Computed values

DFT-r2SCAN predicts that CaScPt (Pnma) has a states at Fermi level with spin-orbit coupling of 0.83 per eV per atom and a cohesive energy with spin-orbit coupling of 4.68 eV/atom.

DFT-r2SCAN predicts that Ga<sub>5</sub>CrLa (P4/mmm) has a volume of 20.1 Å³/atom.